* CaNb₃O₆ in Immm, #71, Zr substitutional on Nb (6-fold site), 1 in 12: r²SCAN electronic density of states near the Fermi level (within about 0.4 eV) 0.306 states/eV per atom
* ThCd₂ in P6/mmm, #191, In substitutional on Cd, 16.7% In: MS-PBEl electronic density of states near the Fermi level (within about 0.4 eV) 0.716 states/eV per atom
* TiCo₂Pt in P4/mmm, #123: WC electronic density of states near the Fermi level (within about 0.4 eV) 1.052 states/eV per atom
* Pt₂Sn₃ in P6₃/mmc, #194, Ag substitutional on Sn (10-fold site), 5.56% Ag: r2SCAN+D3(BJ) electronic density of states near the Fermi level (within about 0.4 eV) 0.303 states/eV per atom